Simulation summary

- ruthenium zinc silicide (Ru$_{2}$ZnSi) (No. 123), (110) surface, 8.2 Å film: RPBE density of states within about 0.2 eV of the Fermi level 1.028 states/eV per atom
- intermetallic RuCoAl$_{2}$ (No. 123), (110) surface, 6.2 Å film: PBE (remark: doubtful: it includes the strain energy of another functional's geometry) surface energy 2.18 J/m2
- AlGa3As3Sb (Pmm2): GFN1-xTB (tight binding) volume 24.6 Å³/atom
- Al$_{3}$P$_{2}$As (No. 156), (11$\bar{2}$0) surface, 7.8 Å film: LDA ionization potential 5.72 eV
- YScTa$_{2}$Ga$_{4}$As$_{4}$ (No. 21): PBEsol density 8.630 g/cm³, mean distance to the nearest neighbour 2.689 Å, lattice constant a 8.848 Å, lattice constant b 9.070 Å, lattice constant c 5.152 Å, mean distance from Sc to its 10 nearest neighbours 2.828 Å
- InAlN2 (Cm), neutral In vacancy (site 1 of 3), 36-atom cell, from the pure elements: MACE-MPA-0 (machine-learned potential) formation energy 4.82 eV
- Zn$_{2}$SSe (No. 156), Cl substituting for S, under +1% of biaxial strain in the (0001) plane, 1 in 9: r2SCAN calculated widest gap near the Fermi level 1.847 eV, calculated gap between filled and empty levels 0.000 eV
- B$_{4}$C$_{2}$SeS, nanosheet: HSE06@PBE calculated band gap 1.82 eV
- Si, (001) film, about 10 Å thick, with In for the outermost Si: PBEsol (remark: doubtful) density of states within about 0.2 eV of the Fermi level 0.416 states/eV per atom
- rock-salt InN (No. 225), (001) surface, 7.0 Å film: MACE-MPA-0 (machine-learned potential) surface energy 0.77 J/m2
- Na$_{2}$Sb$_{2}$Te$_{3}$Se (No. 6): PW91 (remark: doubtful) hole mass (harmonic mean over directions) 0.528 m_e
- Cd2SeTe (R3m), neutral Te-on-Se antisite, 28-atom cell, from the pure elements: AM05 (remark: doubtful: it includes the strain energy of another functional's geometry) formation energy 0.25 eV
- Cd3HgS2Se2 (Cm), (010) surface, 4.3 Å film: PBE ionization potential 5.91 eV
- C (No. 69), nanosheet, 5 layers: r²SCAN+rVV10 (remark: doubtful) cleavage energy 0.45 J/m2
- wurtzite CdSe (No. 186): HSE06 calculated smallest direct gap 1.644 eV [experiment: band gap 1.73 eV (bulk)]
- MgCdZnCuO4 (Pm): PBE magnetic moment 0.12 μB/atom
- GeSiCSn (No. 160), (11$\bar{2}$0) surface, 5.6 Å film: PBEsol work function 4.84 eV
- In, (0001) thin film, about 8 Å thick, with Ag for the outermost In: PBEsol density of states within about 0.2 eV of the Fermi level 0.362 states/eV per atom
- 2H-SiC (P63mc), (10-10) surface, 8.0 Å film, hydrogen-capped: HSE06@PBE electron affinity 1.59 eV
- Sn2Ge3Si3 (P3m1), As substituting for Ge (site 3 of 3), 1 in 12: PET-OMat-S (machine-learned potential) substitution energy -0.12 eV
- Ni6As2P (P-6): MACE-MPA-0 (machine-learned potential) formation energy -0.31 eV/atom
- SeS (No. 5), neutral S-on-Se antisite defect (site 1 of 2), 24-atom cell: PBEsol mean outward shift of the defect site's first shell of neighbours -0.059 Å, largest shift of a host atom 0.079 Å
- Ga3Sc2AlN6 (P31m): PBE (remark: doubtful) hole mass (harmonic mean over directions) 3.402 m_e
- rutile GeO$_{2}$ (No. 136), (101) surface, 12.1 Å film: r²SCAN+D3(BJ)-ATM ionization potential 7.68 eV